Calculated properties

Crystal, Space group, Method, Remark, Formation energy [eV/atom]
Mg3MnO4, Pmmm, DFT-r2SCAN, -, -2.68
Mg5FeNi2O8, P4/mmm, r2SCAN+rVV10, not the ground state, -2.34
orthorhombic Zn3Pt3La2, Amm2, DFT-PBEsol, -, -0.64
orthorhombic AlMn2TaB4, Pmmm, rSCAN, doubtful: it includes the strain energy of another functional's geometry, -0.51